At the one-shot HSE06 on r2SCAN+rVV10 orbitals and geometries level, bulk zinc blende (F-43m) GaN (remark: not checked against measurements) shows a total energy with respect to the bulk wurtzite structure (space group P63mc) of 17.9 meV per cation.